Simulation summary

r2SCAN+rVV10 predicts that triclinic Hg5O3BrF (P-1) has a theoretical direct band gap of 1.56 eV.